formula & system & functional & remark & change in adsorption energy from the clean surface (positive if weaker) [eV] \\
\hline
MoO$_{2}$F$_{2}$ adsorbed on Mo(110) already carrying 23.2 B adatoms per square nanometre & cell cross-section 1.12 nm^2 & RPBE//rev-vdW-DF2 & the same calculation in rev-vdW-DF2 missed its lab check on clean surfaces; it may split as it lands; it binds differently on the clean surface & 2.72 \\